* gallium arsenide, migration of the silver interstitial, 1+ charge state: HSE06 hybrid DFT energy barrier for three-dimensional migration 0.33 eV
* BaGeSi3O9 (P-6c2), Pr on Ba's site: r2SCAN with HSE06 band edges zero-phonon energy for hole capture at a centre of charge 0 4.75 eV, relaxation energy for hole capture in charge state 0 0.71 eV, ⟨ħω⟩ (h⁺ capture, initial q = 0) 84 meV, Huang–Rhys factor (lower bound) for hole capture in the 0 charge state 8.4, classical barrier for nonradiative hole capture in charge state 0 5.79 eV, emission maximum assuming radiative hole capture by a center of charge 0 4.05 eV
* K2SnCl4·H2O (Pnma), (001) surface, ending in half a plane of Cl over H (out of HO), Sn, O (out of HO), H, half a plane of Cl, 2 K, 2 Cl, 2 Cl, 2 K, 2 Cl, H, HO, Sn, Sn, HO, H, 2 Cl and 2 K, from the bulk band edges: r2SCAN meta-GGA valence band maximum below the vacuum level 6.23 eV
* monoclinic GeSiS$_{3}$ (P2$_{1}$/c, #14), vanadium replacing germanium, optimal growth conditions for forming the defect: r2SCAN+rVV10 with HSE06 band edges (remark: further charges may be stable) E$_{form}$ at the VBM (q = -3) 9.28 eV
* Co$_{2}$Mn$_{0.25}$Hf$_{0.75}$Sn (Fm$\bar{3}$m, #225), configurationally random alloy: r2SCAN meta-GGA mean atomic volume 14.6 Å^3/atom
* monoclinic hafnium oxide, oxygen-site vacancy paired with magnesium replacing hafnium: PBE0 (remark: the host may rearrange around Mg_Hf–v_O(+2)) (2+/0) charge transition level above the VBM 1.35 eV
* tetragonal lanthanum vanadate, oxygen-site vacancy: r2SCAN with HSE06 band edges (remark: further charges may be stable) (+/0) charge transition level above the VBM 3.55 eV, (+/0) charge transition level below the CBM 1.03 eV
* gallium antimonide, gallium-site vacancy paired with silicon replacing antimony: r2SCAN meta-GGA (remark: Si_Sb–v_Ga can rearrange into a lower defect) (2−/3−) charge transition level above the VBM 0.41 eV